Simulation summary

formula & space group & case & theory & remark & result & expt. \\
\hline
monoclinic In4Se3S & Cm, no. 8 & - & PBE+D3(BJ) & - & calculated bandgap energy 0.43 eV & - \\
rhombohedral CoCu & R-3m, no. 166 & - & PBEsol & - & density of states within about 0.2 eV of the Fermi energy 0.995 states/eV per atom; average Fermi velocity 3.395 10⁵ m/s; spin polarization near the Fermi level -65.56 %; maximum local spin moment 1.566 μB & - \\
trigonal TiSnSe4 & P-3m1, no. 164 & niobium dopant on a titanium site (NbTi), +1% biaxial strain in the (0001) plane, 1/4 doping & PBE+D3(BJ) & - & substitutional energy 1.00 eV & - \\
rock-salt NbC & - & - & PBEsol & doubtful & density of states within about 0.4 eV of the Fermi energy 0.367 states/eV per atom & - \\
rutile TiO2 & P42/mnm, no. 136 & (001) surface plane, 4.4 Å slab & LDA & - & electron affinity (EA) 4.21 eV & TiO2 (rutile, P42/mnm): electron affinity 4 eV (single crystal, derived from Au barrier height, assuming effective mass 9 m0, Au Schottky barrier) \\
monoclinic LuGaO3 & C2/m, no. 12 & (001) surface plane, 17.9 Å slab & PBE+D3(BJ) & - & ionization potential (IP) 6.40 eV & - \\
cubic V2HfSi & Fm-3m, no. 225 & neutral vacant silicon site (Va_Si), 32-atom supercell, elemental reference states & PBEsol & doubtful & formation energy E_f 5.25 eV & - \\
hexagonal PbTe & P63/mmc, no. 194 & (010) surface plane, 15.5 Å slab & revTPSS & - & electron affinity (EA) 4.25 eV & PbTe (cubic, Fm-3m): electron affinity 4.6 eV (298 K) \\
trigonal InGa3Se3S & P3m1, no. 156 & neutral antisite selenium on the sulfur sublattice (SeS), 32-site supercell & HSE06@PBE & - & calculated widest DOS gap near the Fermi level EF 1.409 eV; calculated electronic gap between occupied and empty levels 1.409 eV & - \\
Ni3Sn2Sb2 & C2/m & (001) surface, 10.2 Å film & r²SCAN & - & work function Φ 4.48 eV & - \\
trigonal AgCoNiAl3 & P3m1, no. 156 & (11-20) surface plane, 6.3 Å slab & r²SCAN & - & density of states within about 0.2 eV of the Fermi energy 0.638 states/eV per atom & - \\
γ-LiAlO2 & - & (001) surface plane, 7.8 Å slab & PBEsol & - & surface energy σ 1.71 J m-2 & - \\